Calculated properties

LDA gives perovskite BaTiO3 with 4 Na for Ba and 4 Ta for Ti in 8 formula units (one quasi-random cell, stress-free, space group Cc, pseudocubic axes a ≤ b ≤ c, single domain at 0 K and fixed strain) (remark: the same calculation in r2SCAN+rVV10 missed its lab check; a very soft mode makes the permittivity uncertain along one axis; the cell is polar, so this may be a frozen ferroelectric's response) a min. principal dielectric constant (static) of 79.8, an intermediate principal value of the static permittivity tensor of 107 and a max. principal static k-value of 128.